Computed values

| formula | system | method | remark | result |
|---|---|---|---|---|
| F-terminated Si(100)-(2×1) (one F per dimer atom) | one impact of a neutral 15 eV Ar atom, incident along the normal, aimed at a point 0.1 Å from the highest atom, which is F, on a line that passes 0.11 Å from F 1.5 Å above the top and 0.60 Å from Si at the top, slab at 0 K | r2SCAN molecular dynamics | one trajectory, not a mean | max. Ar depth relative to the highest host atom (positive below, negative above) -1.94 Å; nearest approach of the impinging particle to any fluorine atom 1.66 Å; nearest approach of the impinging particle to any silicon atom 2.59 Å |
| graphite(0001) | one impact of a neutral 5 eV Ar atom, incident at 45° from the normal, on a line that passes 1.26 Å from C at the top and 0.43 Å from C at the top, slab at 0 K | r2SCAN molecular dynamics | one trajectory, not a mean | max. Ar depth relative to the highest host atom (positive below, negative above) -2.01 Å; nearest approach of the impinging particle to any carbon atom 2.31 Å |